Calculated properties

monoclinic ordered Sc0.6In0.4N in C2/m, No. 12, Sc-site Pb (site 1 of 2), substituted fraction x = 1/9 / DFT-PBE / maximum local spin moment 0.252 μ_B
cubic CoCs3F6 (110) in Fm-3m, No. 225, thickness t = 6.8 Å / DFT-PBE (remark: not the ground state) / maximum local spin moment 2.949 μ_B